Within PBEsol, Ag2AsOF5 (space group Imm2) (-1% biaxial strain in the (001) plane) is found to have a median ħω of optical transitions of 9.131 eV, a strain energy of 1.071 meV/atom and a mean in-plane stress (negative in compression) of -0.740 GPa.

ordered TiSi0.5Ge0.5 (space group Pmmm) was studied in r²SCAN, where its lattice constant a equals 3.649 angstrom, its lattice constant b equals 3.766 angstrom, its c-axis lattice parameter equals 4.448 angstrom, its ρ_calc equals 5.336 g cm⁻³ and its average nearest-neighbor distance ⟨dNN⟩ equals 2.622 angstrom.

Mn2NiPdAl4 (space group Pmmm) was studied in PBEsol, where its mean atomic volume equals 12.7 Å³ per atom.

Mo3PtS4Te4 (space group R3m) was studied in r²SCAN, where its electronic density of states near the Fermi level (within about 0.4 eV) equals 0.310 states/eV per atom.

Ga4B3As7 (space group R3) was studied in HSE06, where its lattice constant a equals 9.871 angstrom, its c-axis lattice parameter equals 9.148 angstrom, its ρ_calc equals 5.394 g cm⁻³ and its average nearest-neighbor distance ⟨dNN⟩ equals 2.187 angstrom.

Within PBEsol, AlZn2SbO6 (space group R3) is found to have a mean atomic volume of 10.1 Å³ per atom.

Within SevenNet-l3i5 (machine-learned potential), Hf4Te3Se5 (space group Pm) is found to have a mean atomic volume of 27.9 Å³ per atom.

Within r²SCAN, FeBi2O6 (space group Pnnm) (at 5 GPa) is found to have a lattice constant a of 5.332 angstrom, a lattice constant b of 5.449 angstrom, a c-axis lattice parameter of 8.437 angstrom, a ρ_calc of 7.719 g cm⁻³, an average nearest-neighbor distance ⟨dNN⟩ of 1.929 angstrom and a minimum distance from Bi to its nearest neighbors of 2.185 angstrom.

Within mBEEF, LaAgN (space group P4/nmm) is found to have a theoretical energy gap of 0.00 eV.

Within SCAN+rVV10, zinc oxide (ZnO) (+2.4% biaxial strain in the (10-10) plane, other dimensions held) is found to have a theoretical minimum vertical band gap of 1.020 eV. Experimentally, unstrained ZnO (wurtzite, P63mc) has a band gap of 3.37 eV (bulk).

Within MACE-MPA-0 (machine-learned potential), Rh3Pt2Ni (space group C2/m) is found to have a mean atomic volume of 14.2 Å³ per atom.

Ba5Se2I6 (space group C2/m) was studied in r2SCAN+rVV10, where its ρ_calc equals 4.473 g cm⁻³, its average nearest-neighbor distance ⟨dNN⟩ equals 3.262 angstrom, its lattice constant a equals 15.40 angstrom, its lattice constant b equals 4.865 angstrom, its c-axis lattice parameter equals 16.35 angstrom and its angle β between the conventional lattice vectors a and c equals 103.1 degrees.

Within mBJ, Cu2CdGeSe2Te2 (space group C2) (-2.4% biaxial strain in the (010) plane) is found to have a theoretical energy gap of 0.53 eV.

Within r²SCAN, Ag2CdPbS3Te (space group Cm) is found to have a ΔHf of -0.30 eV per atom.

Within PBEsol+SOC, LaMnP2 (space group R-3m) is found to have an electronic density of states near the Fermi level (within about 0.2 eV) of 0.730 states/eV per atom, a maximum local spin moment of 2.954 μB and a largest magnitude of the atomic orbital moment μL of 0.010 μB.

MgSn2Cl6 (space group C2/m) was studied in r²SCAN (remark: doubtful: it includes the strain energy of another functional's geometry), where its ΔHf equals -1.45 eV per atom.

NbMoSe4 (space group Pm) was studied in LDA, where its electronic density of states near the Fermi level (within about 0.2 eV) equals 0.584 states/eV per atom.

Within PBEsol, Pt4NiCu5 (space group P4/mmm) (+1% biaxial strain in the (001) plane) is found to have a reflectance R at λ = 589 nm of 62.17 %, a real part of the complex refractive index at 589 nm of 2.272, a k (589 nm) of 3.650, a real part of the complex refractive index at 193 nm of 1.402 and a k (193 nm) of 1.572.

barium iron tantalate (Ba2FeTaO6) (space group P4/mmm) was studied in HSE12s (remark: not the ground state), where its net magnetic moment μ equals 0.50 μB/atom.

AlBN2 (space group Aem2) was studied in rev-vdW-DF2, where its ΔHf equals -1.10 eV per atom.

Fe5CoNi (space group R3m) was studied in MACE-MPA-0 (machine-learned potential), where its mean atomic volume equals 11.6 Å³ per atom.

Within r²SCAN, Ag2HfSO6 (space group Fm-3m) (at 7.5 GPa) (remark: doubtful) is found to have a harmonic average of the effective mass of holes over crystal directions of 3.818 m0.

Within WC, Ta2RuCo (space group P4/mmm) is found to have a net magnetic moment μ of 0.00 μB/atom.

B6P5Sb (space group Cm) was studied in PET-OMAD-S (machine-learned potential), where its ΔHf equals -0.24 eV per atom.